Computed values

HSE03 gives a thin film exposing the (0001) face of Rb$_{3}$Bi (≈12 Å thick, Rb → K substitution at the outermost Rb sites) a calculated electronic band gap of 0.4 eV.